Simulation summary

compound  system  theory  remark  TS bond length of the Ti–N bond that is cleaved [angstrom]  lower bound on the imaginary mode frequency at the first-order saddle point [cm^-1]
bare Al(111)  reaction Ti(NMe2)4 → Ti(NMe2)3* + NMe2* (dissociative adsorption), 1.10 nm² cell  r2SCAN+rVV10  crowded by its periodic images; the saddle covers only part of the step; the saddle may be that of another motion  3.96  60